We ran r²SCAN+rVV10 on the band of the Si-O stretch of O bonded to B and Si (mixed with the bend of OH bonded to Si; motion of the slab's own bonds; one mode per cell) at the reacting site after the step O-H* + BCl3 → O-BCl2* + HCl on α-cristobalite SiO2(101) with 4.9 single silanols per nm² (1.6 nm² cell) (remark: such values missed their lab check in r2SCAN+rVV10; the product may have lower forms) and found that its harmonic frequency is 887 cm^-1. We ran rev-vdW-DF2 on the band of the symmetric Hf-O stretch of OH bonded to two Hf (2 modes per cell) at the reacting site after the step O-H* + HfCl4 → O-HfCl3* + HCl on amorphous HfO$_2$ with 6.7 OH/nm² (A$_{cell}$ = 1.2 nm²) (remark: such values missed their lab check in r2SCAN+rVV10; one small patch, and a learned potential made the glass; the product may have lower forms; less sure, as it couples to atoms that were held) and found that its intensity-weighted band centre (harmonic) is 445 cm^-1. We ran DFT (PBEsol) on the band of the antisymmetric deformation of CH3 bonded to C (4 modes per cell) at the reacting site after the step O-AlMe(OiPr)* + H2O → O-Al(OH)(OiPr)* + CH4 (earlier: AlMe2(OiPr) monomer binds at O-H and loses Me as CH4) on amorphous InGaZnO4 with 6.9 OH per nm² (1.2 nm² cell) (remark: such values missed their lab check in r2SCAN+rVV10; one small patch, and a learned potential made the glass; the product may have lower forms) and found that its intensity-weighted band centre (harmonic) is 1422 cm^-1. When the band of the W-F stretch of F bonded to W (one mode per cell) at the reacting site after the step WF6 → WF5* + F* on bare Ru(0001) (1.0 nm² cell) is calculated with DFT (PBEsol) (remark: such values missed their lab check in r2SCAN+rVV10; the product may have lower forms), the harmonic frequency is 671 cm^-1.